Calculations on Ni6IrPt [P4/mmm] (on the lattice of Rh6IrPt) with LDA yield a DOS within ~0.2 eV of E_F of 1.818 states/eV per atom, a near-E_F spin polarization of -58.47 % and a highest spin moment of any atom of 0.842 μB.

With r2SCAN, we obtain for tetragonal HgPbSe2 [I-42d] a formation enthalpy of -0.33 eV/atom.

With PET-OMat-S (machine-learned potential), we obtain for rhombohedral CrTi3HfC5 [R3m] (under biaxial strain of -0.75% in the (0001) plane) an E_strained − E_unstrained of 1.851 meV per atom and a mean biaxial stress (tension positive) of -3.873 GPa.

With BEEF-vdW, we obtain for Zr2SnSe6 [C2/m] a volume per atom of 29.3 Å³ per atom.

Calculations on orthorhombic Al5Ni2Cu2Si3 [Fmm2] with r2SCAN yield a density ρ of 4.455 g/cm³, a nearest-neighbor distance averaged over all atoms of 2.384 Å, an a of 7.841 Å, a b of 7.845 Å, a lattice constant c of 11.24 Å and an average of the 8 shortest interatomic distances from the Cu site of 2.442 Å.

With WC, we obtain for monoclinic TaLaBa2O6 [C2/m] (+1% [100] uniaxial strain, lateral dimensions fixed) a calculated smallest direct gap of 3.586 eV.

Calculations on monoclinic Mo2Ba4SO7 [C2/m] with HSE06 yield a volume per atom of 16.6 Å³ per atom.

With MACE-MPA-0+D3(BJ) (machine-learned potential), we obtain for trigonal ordered Al0.5Ga0.5N [P3m1] a volume per atom of 11.0 Å³ per atom.

Experimentally, MnSi (B20, P213) at ambient pressure has a = 4.558 Å (powder, 298 K, XRD Rietveld refinement). Experimentally, MnSi (P213) at ambient pressure has a density of 5.85 g/cm³ (X-ray). Calculations on B20 MnSi [P213] (P = 5 GPa) with PBEsol yield an a of 4.439 Å, a density ρ of 6.306 g/cm³, a nearest-neighbor distance averaged over all atoms of 2.246 Å, a d_min(Mn–first shell) of 2.246 Å, a longest Mn bond length in the first coordination shell of 2.723 Å and a volume strain ε_V of -2.160 %.

Calculations on monoclinic Cu2Ge2PBi3 [C2] with PET-MAD-S 1.6 (machine-learned potential) (remark: without LO-TO splitting) yield a highest-frequency Γ mode without LO–TO splitting of 357 cm⁻¹.

Calculations on monoclinic V2PtS6 [C2/m] with vdW-DF yield a DOS within ~0.2 eV of E_F of 0.180 states/eV per atom.

With HSE06, we obtain for BaLaPt4 [F-43m] a DOS within ~0.2 eV of E_F of 0.488 states/eV per atom.

With SG4, we obtain for orthorhombic Sn3Cu6AgNi2 [Imm2] a DOS within ~0.4 eV of E_F of 0.400 states/eV per atom.

Calculations on CsKCdPb [Ama2] with PET-OMat-S (machine-learned potential) yield a formation enthalpy of -0.18 eV/atom.

Calculations on Ta2W3N5 [Amm2] (-1% biaxial strain in the (001) plane) with PBEsol yield a DOS within ~0.2 eV of E_F of 0.358 states/eV per atom, an E_strained − E_unstrained of 5.537 meV per atom and a mean biaxial stress (tension positive) of -8.618 GPa.

With PET-OMAD-S (machine-learned potential), we obtain for tetragonal ordered SnS0.2Se0.6Te0.2 [I4mm] (+2% [001] uniaxial strain, lateral dimensions fixed) an E_strained − E_unstrained of 2.492 meV per atom and a uniaxial stress (tension positive) of 1.384 GPa.